Calculated properties

* OH/H-terminated Si(100)-(2×1) (one of each per dimer, all OH on the same side of the dimer row), cell's unreacted Si-H bonds (4, held in place) around the step O-H* + SiMe3(NMe2) → O-SiMe3* + HNMe2, 1.2 nm² supercell: PBEsol Born charges (remark: not checked against measurements; the product may have lower forms; rough, from few k-points) sum of the infrared intensities of their stretching vibrations after the step, for light polarized along the surface normal 52 km/mol
* otherwise H-covered Ge(110), cell's unreacted Ge-H bonds (9, held in place) around the step SiH3CH3(g) → SiH2CH3* + H* (at two bonded surface atoms (bare Ge and bare Ge)), 1.4 nm² cell: PBEsol Born charges (remark: not checked against measurements; the product may have lower forms; rough, from few k-points) sum of the infrared intensities of their stretching vibrations after the step, for light polarized along the surface normal 116 km/mol
* a-SiO2 with 4.1 surface OH sites per nm², cell's unreacted O-H bonds (4, held in place) around the step O-H* + SiPh(OMe)3 → O-SiPh(OMe)2* + MeOH, 1.5 nm² supercell: PBEsol Born charges (remark: not checked against measurements; one small patch, and a learned potential made the glass; the product may have lower forms; rough, from few k-points) sum of the infrared intensities of their stretching vibrations after the step, for light polarized along the surface normal 46 km/mol
* hydroxylated α-Al2O3(0001), with 15.3 bridging OH per nm², cell's unreacted O-H bonds (17, held in place) around the step O-H* + SiCl4 → O-SiCl3* + HCl, 1.4 nm² cell: PBEsol Born charges (remark: not checked against measurements; rough, from few k-points) total IR intensity of their stretching modes before the reaction step (electric field normal to the surface) 97 km/mol
* H/Si0.5Ge0.5(100)-(2×1) with two H per dimer (one on each atom), cell's unreacted Si-H bonds (3, held in place) around the step Si-H* + SiMe3(NMe2) → Si-SiMe3* + HNMe2, 1.2 nm² supercell: PBEsol Born charges (remark: not checked against measurements; one random arrangement of the alloy; rough, from few k-points) total IR intensity of their stretching modes before the reaction step (electric field normal to the surface) 39 km/mol